{"compound": "ZnGa2S4", "space_group": "P-42m", "system": "Li on Zn's site", "method": "r2SCAN with HSE06 band edges", "remark": "further charges may be stable", "free-to-bound emission linewidth at 300 K (electron capture in charge state 0) [eV]": 0.47}
{"compound": "BaB₂Se₄", "space_group": "Cccm", "system": "point defect K_Ba", "method": "r2SCAN+rVV10 with HSE06 band edges", "remark": "further charges may be stable", "acceptor level (0/-1) above Ev [eV]": 0.27, "acceptor level (0/-1) below Ec [eV]": 2.27}
{"compound": "Bi₃O₂S₃", "space_group": "I4/mmm", "system": "point defect Hᵢ", "method": "DD-RSH-CAM", "donor level (+1/0) above Ev [eV]": 0.77, "donor level (+1/0) below Ec [eV]": 0.00}
{"compound": "Ba(NO₃)Cl", "space_group": "Pnma", "system": "(100) face, O-terminated, with half a plane of N, 2 O, Cl and Ba beneath, from the bulk band edges", "method": "hybrid DFT (HSE06)", "E_vac − E_VBM [eV]": 9.11}